formula  space group  system  theory  result  lab value
Dy2Ru2BeSi3  Amm2  -  DFT (r2SCAN)  mean atomic volume 17.0 Å³/atom  -
barium iodide  Fm-3m  -  hybrid DFT (HSE06)  calculated minimum direct band gap 4.50 eV; calculated band gap in the presence of spin-orbit coupling 4.43 eV; ρ 4.52 g/cm3; formation energy with respect to competing phases -298 meV atom⁻¹  BaI2 (C23, Pnma): density = 5.15 g/cm³
Ca2MnAl2GeSi2  P3m1  -  DFT (r2SCAN)  maximum on-site magnetic moment 3.81 Bohr magnetons; μ_0M_s 0.00 T; abs(P(E_F)) 0.00 %; FM stabilisation energy against the most favourable competing order -6 meV per magnetic atom  -
Hg2Zn5Al2Se6S4  P-4m2  (001) face  r2SCAN+rVV10  ionization potential (semilocal DFT) 6.90 eV; χ (semilocal DFT) 6.01 eV  -
BeNiAl3BO8  Pmc2_1  (100) face  r2SCAN+U  E_surf 1.43 J/m2  -
Ti3Ru6AlSi2  Immm  (011) face  DFT (r2SCAN)  E_surf 2.72 J/m2  -
W5As  P4/nmm  -  DFT (r2SCAN)  ρ 16.47 g/cm3; formation energy with respect to competing phases 79 meV atom⁻¹; energy of cohesion 7.08 eV/atom; DOS at E_F 0.41 per eV per atom  -
Ti2MoN3  P-3m1  -  DFT (r2SCAN)  K_0 315 GPa  -